Calculated properties

GdPtP, (11-20) film, about 10 Å thick, with Y for the outermost Gd
functional: HSE
net spin moment: 1.42 μB per atom

MnNiCd6 (space group P4/mmm, tetragonal)
functional: DFT-LDA
net spin moment: 0.43 μB per atom

Ru2CoNi (space group P-6m2), (11-20) surface, 3.9 Å film
functional: GGA-PBEsol
net spin moment: 0.71 μB per atom

BaNiO2 (space group P3121, trigonal)
functional: r²SCAN+rVV10
net spin moment: 0.50 μB per atom

CsRbNiCl5 (space group Imm2, orthorhombic)
functional: r²SCAN
net spin moment: 0.12 μB per atom

CoNi5Cu4 (space group P4/mmm, tetragonal), (110) surface, film thickness 5.2 Å
functional: GGA-PBEsol
remark: doubtful
net spin moment: 0.44 μB per atom

TiCo3Ni5 (space group Imm2, orthorhombic)
functional: GGA-PBEsol
net spin moment: 0.61 μB per atom

CaMn2NP, (100) thin film, with a thickness of about 7 Å, orientation given in the ordered crystal's own axes
functional: GGA-PBEsol
net spin moment: 0.62 μB per atom

ZrCr6Ge6 (space group P6/mmm, hexagonal), (10-11) surface, film thickness 7.6 Å
functional: GGA-PBEsol
remark: doubtful
net spin moment: 0.14 μB per atom

BaIrPtO6 (space group P312, trigonal), (11-20) surface, film thickness 7.9 Å
functional: r²SCAN
net spin moment: 0.04 μB per atom

CuSO4 (space group P21/m, monoclinic), 2D slab, 3-layer
functional: PBEsol+D3
remark: not the ground state
net spin moment: 0.00 μB per atom

V3S4 (space group C2/m, monoclinic), (010) surface, film thickness 4.8 Å
functional: HSE
remark: not the ground state; doubtful
net spin moment: 0.24 μB per atom

V10Mn (space group C2/m, monoclinic), (001) surface, film thickness 4.9 Å
functional: GGA-PBEsol
net spin moment: 0.33 μB per atom

NaCuF3 (space group Pnma), (100) surface, 8.3 Å film
functional: DFT-LDA
net spin moment: 0.00 μB per atom

MnFeS3 (space group P21/m), (010) surface, 4.8 Å film
functional: DFT-LDA
remark: doubtful
net spin moment: 0.09 μB per atom

Co5Pd (space group P4/mmm, tetragonal), (110) surface, film thickness 5.4 Å
functional: WC
net spin moment: 1.56 μB per atom

ScCoPt2 (space group P4/mmm, tetragonal)
functional: r²SCAN
net spin moment: 0.43 μB per atom

Fe4Pd2Pt3 (space group Fmm2, orthorhombic)
functional: HSE
remark: doubtful: the cells may differ in a second way, such as a distortion that only some of them made, so their differences needn't come from the stated change
net spin moment: 1.72 μB per atom

Ta2WCo9 (space group P-3m1, trigonal), (0001) surface, film thickness 6.2 Å
functional: PBEsol+SOC
net spin moment: 0.49 μB per atom

PuOBr (space group P4/nmm, tetragonal), (100) surface, film thickness 8.1 Å
functional: optPBE-vdW
net spin moment: 1.67 μB per atom

V4Ru3Co (space group P4/mmm), (110) surface, 6.3 Å film
functional: r²SCAN
remark: doubtful
net spin moment: 0.30 μB per atom

RbCrI3 (space group C2/m, monoclinic)
functional: HSE12
net spin moment: 0.80 μB per atom

CrPd4Au4 (space group I4/mmm, tetragonal)
functional: r²SCAN
remark: not the ground state
net spin moment: 0.44 μB per atom

Rb2RuI6 (space group Fm-3m), (111) surface, 19.1 Å film
functional: GGA-PBEsol
net spin moment: 0.22 μB per atom

Li2NbVSe4 (space group P-6m2, hexagonal), (11-20) surface, film thickness 8.6 Å
functional: HSE
remark: doubtful
net spin moment: 0.05 μB per atom

TiFe2Ga (space group Fm-3m, cubic)
functional: GGA-PBEsol
net spin moment: 0.22 μB per atom

CaMnOS (space group Cmc21), (100) surface, 9.4 Å film
functional: GGA-PBEsol
remark: not the ground state
net spin moment: 1.25 μB per atom

InNiO3 (space group R3c, rhombohedral), (11-20) surface, film thickness 7.8 Å
functional: HISS
net spin moment: 0.20 μB per atom

YScCr2O8 (space group I-4m2)
functional: DFT-LDA
net spin moment: 0.16 μB per atom

Co5CuAl6 (space group Cmmm)
functional: HSE
net spin moment: 0.35 μB per atom

Fe4Co6Ni5Pd (space group P1)
functional: GGA-PBEsol
net spin moment: 1.46 μB per atom

M-type GdTaO4 (space group C2/c, monoclinic), (110) surface, film thickness 9.6 Å
functional: GGA-PBEsol
net spin moment: 1.17 μB per atom